Q: What does r2SCAN give for Ru₂NiNb (P4/mmm)?
A: The average Nb Bader charge is 1.33 e, the average Ni Bader charge is -0.32 e and the average Ru Bader charge is -0.51 e.

Q: What does r2SCAN give for PtPdGe₄ (Pnc2)?
A: The average Pd Bader charge is -0.49 e, the average Pt Bader charge is -0.87 e and the average Ge Bader charge is 0.34 e.

Task: estimate the r2SCAN result for VTiC₂ (R3̄m).
Answer: average Ti Bader charge 1.76 e, average V Bader charge 1.63 e and average C Bader charge -1.70 e

Task: estimate the r2SCAN result for ScRuCu4 (F-43m).
Answer: average Sc Bader charge 1.62 e, average Ru Bader charge -0.66 e and average Cu Bader charge -0.24 e

Q: What does r2SCAN+rVV10 give for NaHgAs (Fddd)?
A: The average Na Bader charge is 0.82 e, the average Hg Bader charge is 0.00 e and the average As Bader charge is -0.83 e.

Q: What does r2SCAN+rVV10 give for Ni3Se4 (R-3m)?
A: The average Ni Bader charge is 0.32 e and the average Se Bader charge is -0.24 e.

Q: What does r2SCAN give for ZrYAs (I4/mmm)?
A: The average Y Bader charge is 1.48 e, the average Zr Bader charge is 0.58 e and the average As Bader charge is -2.06 e.

Q: What does r2SCAN give for ZnRh₆V₅ (Immm)?
A: The average V Bader charge is 1.09 e, the average Rh Bader charge is -0.96 e and the average Zn Bader charge is 0.30 e.